Formula & Symmetry & Case & Theory & Remark & Result \\
\hline
theta-Al2O3 & - & F at the O position next to F at the O position, charge +1, spin 1/2, on the O site with 3 Al at a mean 1.83 Å and the O site with 3 Al at a mean 1.79 Å, about C1 symmetry & DD-PBE0 on HSE06 geometries & this charge is never the stable one & net spin on all the Al atoms 0.60 electrons; net spin on all the F atoms 0.17 electrons; net spin on all the O atoms 0.23 electrons \\
cubic Y2O3 & Ia-3 & Al at the Y position next to H at an interstitial site, charge 0, spin 1/2, on the Y site with 6 O at a mean 2.28 Å, about C1 symmetry & r2SCAN on HSE06 geometries & this charge is never the stable one & net spin on all the Al atoms 0.00 electrons; net spin on all the H atoms 0.53 electrons; net spin on all the O atoms 0.45 electrons; net spin on all the Y atoms 0.02 electrons \\
hexagonal La2O3 & P-3m1 & Al on La's site next to Sr on La's site, charge 0, spin 1/2, about C1 symmetry & r2SCAN on HSE06 geometries & a lower, rearranged state exists & net spin on all the Al atoms 0.00 electrons; net spin on all the La atoms -0.01 electrons; net spin on all the O atoms 1.01 electrons; net spin on all the Sr atoms 0.00 electrons \\
wurtzite AlN & - & Zr at the Al position next to a N interstitial, charge +1, spin 1/2, about C1 symmetry & r2SCAN on HSE06 geometries & - & net spin on all the Al atoms 0.06 electrons; net spin on all the N atoms 0.95 electrons; net spin on all the Zr atoms -0.01 electrons \\
α-quartz SiO2 & P3221 & Al at the Si position next to Sn at the Si position, charge 0, spin 1/2, about C1 symmetry & DD-PBE0 on HSE06 geometries & HSE06, which gave the structure, may spread the hole too far & net spin on all the Al atoms -0.01 electrons; net spin on all the O atoms 1.02 electrons; net spin on all the Si atoms 0.00 electrons; net spin on all the Sn atoms -0.01 electrons \\
ZrSiO4 & I41/amd & Al at the Si position next to Y at the Zr position, charge -1, spin 1/2, about Cs symmetry & HSE06 & - & net spin on all the Al atoms 0.00 electrons; net spin on all the O atoms 1.02 electrons; net spin on all the Si atoms 0.00 electrons; net spin on all the Y atoms 0.00 electrons; net spin on all the Zr atoms -0.01 electrons \\